Simulation summary

Crystal; Case; Method; Remark; Result
(101) surface of α-cristobalite SiO2 with 4.9 Q³ silanols per nm²; "reaction O-W(NtBu)2(NMe2)* + H2O → O-W(NtBu)(NHtBu)(NMe2)(OH)* (addition across a double bond; following O-H* + W(NtBu)2(NMe2)2 → O-W(NtBu)2(NMe2)* + HNMe2; the grafted W is bonded to one O of the surface), cell area 1.63 nm²"; r2SCAN+rVV10; not checked against measurements; "activation barrier (from the adsorbed state) 0.40 eV; transition-state energy (relative to the separated reactants) -0.37 eV; reverse barrier 0.48 eV"
CoCl2(10-14) with a single extra CoCl2 formula unit; ligand transfer Cl* + HCOOH → HCOO* + HCl, which hands HCOO to the added Co atom (originally bonded to 4 Cl), 1.49 nm² supercell; r2SCAN+rVV10; "this method missed its lab check on barriers; a lower path may exist; the saddle may be that of another motion"; "activation barrier (from the adsorbed state) 1.14 eV; transition-state energy (relative to the separated reactants) -0.28 eV; reverse barrier (from an intermediate) 0.48 eV; overall barrier (largest rise from any state to a later one, desorption included) 1.38 eV"
clean AlAs(110); "reaction GaCl3(g) → GaCl2* + Cl* (dissociative adsorption; GaCl2 goes to the As atom and Cl to the Al atom) at two bonded surface atoms (bare Al and bare As), 1.36 nm² cell"; RPBE//r2SCAN+rVV10; "r2SCAN+rVV10 missed its lab check on barriers; the saddle may be that of another motion"; "activation barrier (from the adsorbed state) 0.43 eV; transition-state energy (relative to the separated reactants) -1.01 eV"
otherwise H-covered diamond(001)-2×1; reaction F* + H* → HF(g) (recombinative desorption) at the two atoms of one dimer (C-F and C-H), 1.01 nm² supercell; ωB97M-V//r2SCAN+rVV10; r2SCAN+rVV10 missed its lab check on barriers; "activation barrier 3.70 eV; reverse barrier (from the adsorbed products) 0.85 eV"
β-ZrF4(100) with one added ZrF4 unit; "ligand transfer F* + TiCl4 → Cl* + TiFCl3, which hands Cl to the added Zr atom (originally bonded to 6 F; already with 1 Cl in place of as many F), 1.54 nm² cell"; r2SCAN+rVV10; "this method missed its lab check on barriers; a higher saddle may lie on the way; a lower path may exist; the saddle may be that of another motion"; "activation barrier (from the adsorbed state) 0.24 eV; transition-state energy (relative to the separated reactants) -0.91 eV; reverse barrier (from the adsorbed state) 0.07 eV; overall barrier (largest rise from any state to a later one, desorption included) 1.22 eV"
hydroxylated (010) surface of β-Ga2O3 with terminal and bridging OH densities of 5.8 and 5.8 nm⁻², respectively; reaction OH* + tBuOH → OtBu* + H2O (surface group's replacement), 1.37 nm² supercell; rev-vdW-DF2//r2SCAN+rVV10; "not checked against measurements; the barrier may be largely the molecule's release from another site"; "activation barrier (from the adsorbed state) 0.82 eV; transition-state energy (relative to the separated reactants) -0.06 eV; reverse barrier (from the adsorbed products) 0.71 eV; overall barrier (largest rise from any state to a later one, desorption included) 0.82 eV"
bare GaAs(110); "etch step (*AsH)(*Br)2GaBr → the surface without it + GaBr3(g) (GaBr3 leaving; once the site has reacted with 3 HBr), 1.35 nm² cell"; r2SCAN+rVV10; "not checked against measurements; no saddle was found"; activation barrier 1.46 eV
Si(110) with a single hydrogen atom chemisorbed on each first-layer silicon atom; etch step I2(g) → I (on a further Si) + I (on a further Si), with the surface's Si-Si parted, and Si-H formed (the first reaction of I2 near the Si-Si back bond of (*Si)(*SiH)2SiI), cell area 1.25 nm²; HSE06-D3(BJ)//r2SCAN+rVV10; "r2SCAN+rVV10 missed its lab check on barriers; a lower path may exist; another bond may react more easily"; "activation barrier (from the adsorbed state) 1.40 eV; transition-state energy (relative to the separated reactants) 0.85 eV; reverse barrier 0.23 eV"
MgF2(110); ligand transfer F* + Ga(CH3)3 → CH3* + GaF(CH3)2, which hands CH3 to a top Mg atom (originally bonded to 5 F), 1.58 nm² supercell; ωB97M-V//r2SCAN+rVV10; "r2SCAN+rVV10 missed its lab check on barriers; a lower path may exist; no saddle was found; the ligand ends on another atom"; activation barrier (from the adsorbed state) 2.64 eV
Ge(111) with a single hydrogen atom chemisorbed on each first-layer germanium atom; etch step (*Ge)GeHF2 + HF(g) → *GeH + GeHF3(g) (HF breaking the last Ge-Ge back bond), cell area 1.25 nm²; RPBE//r2SCAN+rVV10; r2SCAN+rVV10 missed its lab check on barriers; "activation barrier (from the adsorbed state) 1.93 eV; transition-state energy (relative to the separated reactants) 1.79 eV; reverse barrier (from the adsorbed products) 1.76 eV"
F-covered monoclinic HfO2(-111), 18.3 F atoms/nm²; ligand transfer F* + Si(CH3)3(NMe2) → NMe2* + SiF(CH3)3, which hands NMe2 to a top Hf atom (originally bonded to 5 F and 3 O), 1.31 nm² supercell; ωB97M-V//r2SCAN+rVV10; "r2SCAN+rVV10 missed its lab check on barriers; a lower path may exist; the starting site has a lower form; the surface is metastable, as it has a lower form"; "activation barrier (from the adsorbed state) 1.24 eV; transition-state energy (relative to the separated reactants) 0.53 eV; reverse barrier (from the adsorbed products) 0.75 eV; overall barrier (largest rise from any state to a later one, desorption included) 1.24 eV"
non-crystalline GeSe; reaction Ge-Ge + H2 → Ge-H + H-Ge of one molecule with one Ge-Ge bond, site-averaged over 3 representative bonds; rev-vdW-DF2 on r2SCAN+rVV10 geometries; "barely checked against measurements; a learned potential made the glass; probably about 0.2 eV too low, to judge by coupled cluster on molecules; many such bonds gave no path; a higher saddle may lie on the way"; activation barrier (from the molecule's lowest state beside the bond) 0.95 eV
Si0.5Ge0.5(100) with Si–OH and Ge–H on each Si–Ge dimer, placed on alternate sides of the dimer row; reaction O-H* + AlMe3 → O-AlMe2* + CH4 (first ligand exchange), 1.22 nm² supercell; rev-vdW-DF2//r2SCAN+rVV10; "r2SCAN+rVV10 missed its lab check on barriers; one random arrangement of the alloy"; "activation barrier (from the adsorbed state) 0.55 eV; transition-state energy (relative to the separated reactants) -0.68 eV; reverse barrier (from the adsorbed products) 1.50 eV"
Al(111) clean surface; "reaction Et* → CH2=CH2* + H* (ligand's decomposition on a metal; following C2H6 → Et* + H), 1.10 nm² supercell"; rev-vdW-DF2//r2SCAN+rVV10; -; "activation barrier 1.45 eV; reverse barrier 0.27 eV"
amorphous InGaZnO4 with 6.9 OH per nm²; "reaction O-SiH2Cl* + H2O → O-SiH2(OH)* + HCl (co-reactant's ligand exchange; following O-H* + SiH2Cl2 → O-SiH2Cl* + HCl; the grafted Si is bonded to one O of the surface), 1.16 nm² cell"; rev-vdW-DF2//r2SCAN+rVV10; "r2SCAN+rVV10 missed its lab check on barriers; one patch of a glass that a learned potential made; other bonds change too; the saddle covers only part of the step"; "activation barrier (from the adsorbed state) 1.06 eV; transition-state energy (relative to the separated reactants) 0.38 eV; reverse barrier (from an intermediate) 0.92 eV"
bare Si0.75Ge0.25(001)-2×1 surface, epitaxially strained to silicon (−1.0%); reaction Ga (adatom) + Si (top layer) → Ga (top layer) + Si (adatom) (an adatom's exchange into the top layer), 2.36 nm² supercell; RPBE//r2SCAN+rVV10; "not checked against measurements; a bare dimer is flat rather than buckled in some state; its electronic state is in doubt; one random arrangement of the alloy"; "activation barrier 1.50 eV; reverse barrier 0.81 eV"